{"formula": "alpha-aluminium oxide", "sg": "R-3c", "case": "defect pair of a N atom occupying an O lattice site and a Zr atom occupying an Al lattice site, charge -1, spin 1/2, about C1 symmetry", "xc": "PBEsol on HSE06 geometries", "net spin on all the Al atoms [electrons]": 0.06, "net spin on all the N atoms [electrons]": 0.00, "net spin on all the O atoms [electrons]": 0.30, "net spin on all the Zr atoms [electrons]": 0.64}
{"formula": "aluminium nitride", "case": "defect pair of a C atom occupying a N lattice site and a C atom occupying a N lattice site, charge +3, spin 1/2, about Cs symmetry", "xc": "HSE", "net spin on all the Al atoms [electrons]": 0.25, "net spin on all the C atoms [electrons]": 0.62, "net spin on all the N atoms [electrons]": 0.12}